Calculated properties

Within optB88-vdW//r2SCAN+rVV10, the reaction O-H* + HfCp(NMe2)3 → O-Hf(C5H5)(NMe2)2* + HNMe2 (HfCp(NMe2)3 = (cyclopentadienyl)tris(dimethylamido)hafnium) at a full inhibitor layer of 3-hexyne (bound by hexyne + H* → C6H11*; 2.5 per nm²) on amorphous HfO₂ with 6.7 OH per 100 Å² of surface (A = 1.19 nm² per cell) (remark: not checked against measurements; a surface atom is drawn up, over an unknown barrier; an unconfirmed saddle; one patch of a glass that a learned potential made) is found to have a ΔE‡ relative to the separated reactants of 1.08 eV, an energy barrier with respect to the adsorbed state of 2.10 eV and a shift of the transition-state energy by the inhibitor, inhibited less uninhibited surface, each at its best site of 2.82 eV.
The reaction HfCp(NMe2)3 → Hf(C5H5)(NMe2)2* + NMe2* (HfCp(NMe2)3 = (cyclopentadienyl)tris(dimethylamido)hafnium) at a full inhibitor layer of butanethiol (bound by BuSH → C4H9S* + ½ H2; 6.1 per nm²), less one molecule per cell, on clean Cu(111) (A = 1.48 nm² per cell) was studied in rev-vdW-DF2//r2SCAN+rVV10 (remark: not checked against measurements; a surface atom is drawn up, over an unknown barrier; from a constrained structure, not a true saddle; its electronic state is in doubt), where its ΔE‡ relative to the separated reactants equals 3.27 eV, its energy barrier with respect to the adsorbed state equals 3.91 eV and its shift of the transition-state energy by the inhibitor, inhibited less uninhibited surface, each at its best site equals 3.46 eV.
Within r2SCAN+rVV10, the reaction [C2H5O]* + Hf(NMe2)4 → NMe2* + [C2H5O]Hf(NMe2)3 (Hf(NMe2)4 = tetrakis(dimethylamido)hafnium) at a full inhibitor layer of ethanol (bound by EtOH → C2H5O* + ½ H2; 6.7 per nm²), less one molecule per cell, on bare TiN(100) (1.78 nm² cell) (remark: not checked against measurements) is found to have a ΔE‡ relative to the separated reactants of 1.54 eV and an energy barrier with respect to the adsorbed state of 2.28 eV.
Within optB88-vdW//r2SCAN+rVV10, the reaction Hf(OtBu)4 → C16H35HfO4* + H* (by C-H scission; Hf(OtBu)4 = tetrakis(tert-butoxo)hafnium) at a full inhibitor layer of pyridine (bound by pyridine → pyridine*; 2.5 per nm²) on clean Ru(0001) (A = 1.57 nm² per cell) (remark: not checked against measurements; the inhibitors move aside, over an unknown barrier) is found to have a ΔE‡ relative to the separated reactants of 0.82 eV, an energy barrier with respect to the adsorbed state of 2.22 eV, a shift of the transition-state energy by the inhibitor, inhibited less uninhibited surface, each at its best site of 2.54 eV and a reaction energy to the adsorbed products, relative to the separated reactants of 0.15 eV.
The reaction [C2H3O2]* + Ru(dmbd)(CO)3 → [C2H3O2]Ru(dmbd)(CO)2* + CO (Ru(dmbd)(CO)3 = tricarbonyl(2,3-dimethylbutadiene)ruthenium) at a full inhibitor layer of acetic acid (bound by AcOH + OH* → C2H3O2* + H2O; 0.7 per nm²) on methyl-functionalized amorphous SiO₂ (model of SiOCH) with 2.8 Si-CH₃/nm² and 1.4 OH/nm² (A = 1.45 nm² per cell) was studied in ωB97M-V//r2SCAN+rVV10 (remark: not checked against measurements; from a constrained structure, not a true saddle; one patch of a glass that a learned potential made; the slab may have a lower form), where its ΔE‡ relative to the separated reactants equals 1.17 eV and its energy barrier with respect to the adsorbed state equals 1.85 eV.
Within PBE0-D3(BJ) on r2SCAN+rVV10 geometries, the reaction Si-O + NH3 → Si-NH2 + H-O of one molecule with one Si-O bond in a-Al₂SiO₅ (attack on Si in one SiO4 unit, breaking a representative 1.61 Å bond to the O that bridges 1 Si and 1 Al at 150°) (remark: barely checked against measurements; a learned potential made the glass; other bonds change too; probably about 0.2 eV too low, to judge by coupled cluster on molecules; the search is unsure in glasses with a metal; the highest of 2 saddles; the attacked bond doesn't fully break; a higher saddle may lie on the way) is found to have a TS energy (relative to the isolated molecule and bare glass) of 2.40 eV.
Within r2SCAN+rVV10, the reaction O-[C2H5]* + MoCl5 → O-MoCl4* + [C2H5]Cl at a full inhibitor layer of iodoethane (bound by EtI + H* → C2H5* + HI; 4.5 per nm²), less one molecule per cell, on amorphous Al₂O₃ with 7.2 OH per 100 Å² of surface (A = 1.11 nm² per cell) (remark: not checked against measurements; one patch of a glass that a learned potential made; the slab has a lower form) is found to have a ΔE‡ relative to the separated reactants of 0.31 eV, an energy barrier with respect to the adsorbed state of 1.03 eV, a reaction energy to the adsorbed products, relative to the separated reactants of -2.14 eV and an overall reaction energy, separated reactants to separated products of -1.77 eV.
Within r2SCAN+rVV10, the reaction N-H* + MoO2Cl2 → N-MoO2Cl* + HCl at a full inhibitor layer of benzenethiol (bound by PhSH + NH2* → C6H5S* + NH3; 3.4 per nm²), less one molecule per cell, on amorphous Si3N4 with 4.3 NH2 and 4.3 NH per nm² (1.16 nm² cell) (remark: not checked against measurements; its edge-sharing tetrahedra may be unusually reactive; one patch of a glass that a learned potential made; the slab has a lower form) is found to have a ΔE‡ relative to the separated reactants of 0.31 eV and an energy barrier with respect to the adsorbed state of 1.34 eV.
The reaction Ru(acac)2(CO)2 → C12H13O6Ru* + H* (by C-H scission; Ru(acac)2(CO)2 = bis(acetylacetonato)dicarbonylruthenium) on clean W(110) (A = 1.48 nm² per cell) was studied in optB88-vdW//r2SCAN+rVV10 (remark: r2SCAN+rVV10 missed its lab check on barriers; a lower path may exist), where its ΔE‡ relative to the separated reactants equals -3.41 eV.
Within r2SCAN+rVV10, the reaction [C5H14NSi]* + Mo(MeCp)(CO)2(NO) → MeCp* + [C5H14NSi]Mo(CO)2(NO)* (Mo(MeCp)(CO)2(NO) = dicarbonyl(methylcyclopentadienyl)(nitrosyl)molybdenum) at a full inhibitor layer of (dimethylamino)trimethylsilane (bound by SiMe3(NMe2) → SiC5H14N* + ½ H2; 2.0 per nm²) on clean Mo(110) (A = 1.54 nm² per cell) (remark: not checked against measurements; from a constrained structure, not a true saddle) is found to have a ΔE‡ relative to the separated reactants of 1.75 eV and an energy barrier with respect to the adsorbed state of 2.28 eV.
The reaction O-H* + Ru(EtCp)2 → O-Ru(EtCp)* + EtCpH (Ru(EtCp)2 = bis(ethylcyclopentadienyl)ruthenium) at a full inhibitor layer of trimethoxy(propyl)silane (bound by Si(nPr)(OMe)3 + H* → SiC5H13O2* + CH4O; 2.0 per nm²), less one molecule per cell, on amorphous WO3 with 4.1 OH per nm² (a model of tungsten's native oxide) (1.46 nm² cell) was studied in optB88-vdW//r2SCAN+rVV10 (remark: not checked against measurements; from a constrained structure, not a true saddle; one patch of a glass that a learned potential made), where its ΔE‡ relative to the separated reactants equals -0.36 eV, its energy barrier with respect to the adsorbed state equals 1.04 eV and its shift of the transition-state energy by the inhibitor, inhibited less uninhibited surface, each at its best site equals 0.03 eV.
The reaction [C6H5N]H* + Ru(EtCp)2 → [C6H5N]Ru(EtCp)* + EtCpH (Ru(EtCp)2 = bis(ethylcyclopentadienyl)ruthenium) at a full inhibitor layer of aniline (bound by aniline + OH* → C6H6N* + H2O; 3.6 per nm²) on OH-terminated wz-CoO(0001), 5.7 bridge-bonded OH per nm², a model for cobalt's native oxide (A = 1.40 nm² per cell) was studied in HSE06-D3(BJ)//r2SCAN+rVV10 (remark: not checked against measurements; from a constrained structure, not a true saddle), where its ΔE‡ relative to the separated reactants equals 5.36 eV and its energy barrier with respect to the adsorbed state equals 6.22 eV.
Within optB88-vdW//r2SCAN+rVV10, the reaction HfCl4 → HfCl3* + Cl* at a full inhibitor layer of (dimethylamino)trimethylsilane (bound by SiMe3(NMe2) + H* → SiC3H9* + C2H7N; 3.4 per nm²) on amorphous InGaZnO₄ with 6.9 OH per 100 Å² of surface (A = 1.16 nm² per cell) (remark: not checked against measurements; from a constrained structure, not a true saddle; one patch of a glass that a learned potential made; the slab has a lower form) is found to have a ΔE‡ relative to the separated reactants of 1.01 eV, an energy barrier with respect to the adsorbed state of 1.50 eV and a shift of the transition-state energy by the inhibitor, inhibited less uninhibited surface, each at its best site of 2.70 eV.
The reaction Si-O + HF → Si-F + H-O of one molecule with one Si-O bond in phosphosilicate glass (PSG) with P:Si = 1:8 (Si₃₂P₄O₇₄ model) (site selected as typical, Si–O distance 1.6 Å, first shell of 4 O for the attacked Si and 2 Si for the leaving O, Si–O–Si = 156°) was studied in r2SCAN on r2SCAN+rVV10 geometries (remark: barely checked against measurements; the glass is a bond-switching model; probably about 0.2 eV too low, to judge by coupled cluster on molecules), where its TS energy (relative to the isolated molecule and bare glass) equals 1.34 eV and its Ea (from the molecule's lowest state next to the bond) equals 1.72 eV.
Within optB88-vdW//r2SCAN+rVV10, the reaction Mo(PhEt)2 → C16H19Mo* + H* (by C-H scission; Mo(PhEt)2 = bis(ethylbenzene)molybdenum) on clean Pt(111) (A = 1.07 nm² per cell) (remark: r2SCAN+rVV10 missed its lab check on barriers; a structure isn't fully relaxed; crowded by its periodic images; its electronic state is in doubt) is found to have a ΔE‡ relative to the separated reactants of -1.87 eV.
The reaction O-H* + HfCl4 → O-HfCl3* + HCl at a full inhibitor layer of aniline (bound by aniline + OH* → C6H6N* + H2O; 2.3 per nm²) on hydroxylated m-ZrO₂(1̄11) with 4.5 bridging OH/nm² (A = 1.33 nm² per cell) was studied in optB88-vdW//r2SCAN+rVV10 (remark: not checked against measurements; an unconfirmed saddle), where its ΔE‡ relative to the separated reactants equals -1.64 eV and its shift of the transition-state energy by the inhibitor, inhibited less uninhibited surface, each at its best site equals 0.47 eV.